Calculated properties

r²SCAN run on (010) AlRh5 surface (space group Cmmm, orthorhombic), film 11.4 angstroms in thickness finished: workfunction = 4.82 eV
HSE run on MoKRbCl4Br2 (space group C2, monoclinic) finished: maximum local spin moment = 1.516 Bohr magnetons
PET-OMAD-S (machine-learned potential) run on Mo3Ta2 (space group P4/mmm, tetragonal) finished: heat of formation = -0.15 eV atom⁻¹
r²SCAN run on TiSi4C5 (space group I-4, tetragonal), neutral Si antisite on the C site (Si_C) (next to 3 Si and 1 Ti), 40-atom host supercell, chemical potentials taken from the elemental phases finished: defect formation enthalpy ΔH_f = 3.56 eV
HSE run on Co5Fe, (010) film, ca. 10 Å thick finished: magnetic moment per atom = 2.05 μB/atom
r²SCAN run on Co2CeGe2 (space group I4/mmm, tetragonal) (remark: doubtful) finished: magnetic moment per atom = 0.07 μB/atom
GGA-PBEsol run on (11-20) SnZr4C2Se surface (space group P-6m2, hexagonal), film 5.1 angstroms in thickness finished: surface formation energy = 2.12 J m⁻²
r²SCAN run on (010) Ga2PdY surface (space group Cmcm, orthorhombic), film 5.0 angstroms in thickness finished: surface formation energy = 1.24 J m⁻²